{"formula": "Rb5NaO2Te", "sg": "No. 123", "xc": "LDA", "remark": "doubtful", "hole effective mass (harmonic mean over directions) [m_0]": 2.051}
{"formula": "Cd2HgS2Se", "sg": "No. 1", "xc": "BEEF-vdW", "hole effective mass (harmonic mean over directions) [m_0]": 0.849, "energy relative to the composition-weighted average of Hg3S2Se and Cd3S2Se in their C2 forms [meV per atom]": 15.93}
{"formula": "YHBrI", "sg": "R3m", "xc": "r2SCAN+D3(BJ)", "hole effective mass (harmonic mean over directions) [m_0]": 0.970}
{"formula": "SrCa2NAs", "sg": "P4/mmm", "xc": "GLLB-SC", "hole effective mass (harmonic mean over directions) [m_0]": 0.355}
{"formula": "MgAl2Te4", "sg": "No. 125", "xc": "r2SCAN", "hole effective mass (harmonic mean over directions) [m_0]": 0.445}
{"formula": "K2Mg2AsP", "sg": "No. 11", "case": "2 + 2 superlattice", "xc": "PBEsol", "remark": "doubtful", "hole effective mass (harmonic mean over directions) [m_0]": 0.679}
{"formula": "RbScTe2", "sg": "No. 166", "xc": "r2SCAN", "hole effective mass (harmonic mean over directions) [m_0]": 0.321}
{"formula": "Ba2CdGa2O6", "sg": "No. 12", "xc": "PBEsol+D3(BJ)", "remark": "doubtful", "hole effective mass (harmonic mean over directions) [m_0]": 1.269}
{"formula": "Ag2SiSTe2", "sg": "No. 36", "xc": "PBEsol", "hole effective mass (harmonic mean over directions) [m_0]": 0.535, "G_Hill [GPa]": 14.67, "aggregate Young's modulus Y (VRH) [GPa]": 40.24, "Poisson's ratio (Hill)": 0.372, "longitudinal wave velocity of the polycrystalline aggregate [km/s]": 3.558}
{"formula": "Mg4CdZnO6", "sg": "No. 164", "xc": "r2SCAN", "hole effective mass (harmonic mean over directions) [m_0]": 1.328, "median optical excitation energy [eV]": 10.49}
{"formula": "Ag4In3GaO8", "sg": "No. 164", "xc": "MVS", "remark": "doubtful", "hole effective mass (harmonic mean over directions) [m_0]": 2.446}
{"formula": "Pb4SSe2Te", "sg": "No. 12", "xc": "r2SCAN", "remark": "doubtful", "hole effective mass (harmonic mean over directions) [m_0]": 0.148}
{"formula": "HgInF5", "sg": "No. 63", "xc": "LDA", "remark": "doubtful", "hole effective mass (harmonic mean over directions) [m_0]": 2.735}
{"formula": "NaTaAs2", "sg": "I-42d", "xc": "r2SCAN", "hole effective mass (harmonic mean over directions) [m_0]": 0.639}
{"formula": "Mg2PbGeP2As2", "sg": "C2", "xc": "PBEsol", "hole effective mass (harmonic mean over directions) [m_0]": 0.170, "G_Hill [GPa]": 23.15, "aggregate Young's modulus Y (VRH) [GPa]": 60.87, "max. Γ phonon freq. (computed cell) [cm^-1]": 356.7, "energy relative to the composition-weighted average of MgGePAs and MgPbPAs in their I212121 forms [meV per atom]": 3.003, "Poisson's ratio (Hill)": 0.315}
{"formula": "PdO2 (palladium dioxide)", "sg": "No. 186", "xc": "r2SCAN+rVV10", "remark": "doubtful", "hole effective mass (harmonic mean over directions) [m_0]": 4.022}
{"formula": "MgCdHg2S4", "sg": "No. 121", "xc": "LDA", "hole effective mass (harmonic mean over directions) [m_0]": 0.205}
{"formula": "Mg4SSeTe2", "sg": "Amm2", "xc": "r2SCAN+SOC", "hole effective mass (harmonic mean over directions) [m_0]": 0.494}
{"formula": "La2C2N4ClF", "sg": "No. 6", "xc": "r2SCAN", "remark": "doubtful: two programs disagree under PBEsol", "hole effective mass (harmonic mean over directions) [m_0]": 2.945}
{"formula": "Mg2Zn3CdSe4Te2", "sg": "Cm", "xc": "r2SCAN", "hole effective mass (harmonic mean over directions) [m_0]": 0.422, "max. Γ phonon freq. (computed cell) [cm^-1]": 319.5, "energy relative to the composition-weighted average of MgZn2Se2Te and MgCd2Se2Te in their P3m1 forms [meV per atom]": 2.733}
{"formula": "CsYTe2", "sg": "R3m", "xc": "PBEsol", "remark": "doubtful", "hole effective mass (harmonic mean over directions) [m_0]": 0.381}
{"formula": "ZrPtGe", "sg": "No. 216", "xc": "r2SCAN-L", "hole effective mass (harmonic mean over directions) [m_0]": 0.375}
{"formula": "ordered HgBr1.5I0.5", "sg": "No. 8", "xc": "rVV10", "hole effective mass (harmonic mean over directions) [m_0]": 0.772, "G_Hill [GPa]": 6.03, "aggregate Young's modulus Y (VRH) [GPa]": 15.81, "Poisson's ratio (Hill)": 0.311}
{"formula": "In2AlGaTeSe3", "sg": "No. 8", "xc": "MS0", "hole effective mass (harmonic mean over directions) [m_0]": 0.600}